Computed values

Calculations on the initial uptake of tricarbonyl(trimethylenemethane)ruthenium after the inhibitor (dimethylamino)trimethylsilane (100 Pa; a layer with a one-molecule gap in each cell wherever it stays) on bare Co(0001) vs. a-SiO2 (4.1 OH/nm²) (p_precursor = 10 Pa) with transition-state theory on optB88-vdW//r²SCAN+rVV10 (no better than guessing on published processes) (remark: r2SCAN+rVV10 missed its lab check on sticking probabilities; first steps on ideal surfaces, not a film's selectivity; one patch of a glass that a learned potential made; the reference surface relaxed to a lower form; the slab has a lower form; this approach missed its lab check on selectivity; uptake on Co(0001) may be too high; uptake on SiO2 is rough) yield a log10 of the uptake rate on Co(0001) over that on SiO2 (150 °C) of 15.8.